{"compound": "InHf₂TaO₈", "space_group": "No. 121", "method": "r²SCAN", "net moment [μB/atom]": 0.0}
{"compound": "W₂O₅", "space_group": "No. 51", "method": "r2SCAN+U", "density [g/cm³]": 7.91, "energy above competing phases [meV/atom]": 58, "states at Fermi level [per eV per atom]": 0.10}